Formula, System, Functional, Remark, Absolute vacuum-level difference between the two surfaces [eV]
isolated slab with 5 metal-atom layers built from bulk non-polar Pbcn Hf0.5Zr0.5O2 in the (111) orientation, "indexing cell 4.9 × 5.7 × 5.2 Å, alternate-plane Hf/Zr order, substitution per face: 2 NH for O per 48 Å²", PBEsol on r²SCAN+rVV10 geometries, not checked against measurements; it may have no barrier to the lower form; sensitive to the arrangement of H; only metastable, 0.12
free-standing θ-Al2O3(-201) slab (C2/m) with 6 cation layers, "indexed with a = 11.8 Å, b = 2.9 Å, c = 5.6 Å, (2×1) slab, each surface with 2 adsorbed HF per 41 Å²", r²SCAN on r²SCAN+rVV10 geometries, not checked against measurements; sensitive to the arrangement of H, 0.00
"freestanding corundum-type Ga2O3 (α phase, R-3c) nanosheet with (11-20) faces and a thickness of 4 cation layers", "indices in the a, b, c = 5.0, 5.0, 13.4 Å setting, adsorbate-free", r²SCAN on r²SCAN+rVV10 geometries, not checked against measurements, 0.00
"c-HfO2 (100) slab in vacuum (Fm-3m, 6 cation layers)", each surface carrying 1 added H2O per 25 Å², PBEsol on r²SCAN+rVV10 geometries, "not checked against measurements; the film left that phase as it relaxed, and what it became depends on the search; sensitive to the arrangement of H", 0.00